Computed values

At the HSE06 level, substitutional phosphorus on the sulfur site (next to 3 Sn) in HfSn$_3$S$_6$Se$_2$ (space group C2/m) (1 in 12) shows a calculated widest gap near the Fermi level of 0.676 eV, a calculated gap between filled and empty levels of 0.676 eV, a net spin moment of the cell of 1 μB and a largest spin moment on one atom of 0.458 μB.
At the HSE06 level, the (100) Sr$_2$Mn$_3$As$_2$O$_2$ surface (space group I4/mmm) (5.8 Å film) (remark: doubtful: it includes the strain energy of another functional's geometry) shows a surface energy of 1.0 J/m².
According to LDA, hexagonal YGaO$_3$ (space group P6$_3$cm) has a calculated widest gap near the Fermi level of 3.019 eV and a calculated gap between filled and empty levels of 3.019 eV.
At the B1WC level, substitutional gold on the mercury site (site 2 of 2) in ordered Cd$_{0.5}$Hg$_{0.5}$Te (space group P3m1) (1 in 8) shows a calculated gap between filled and empty levels of 0.000 eV.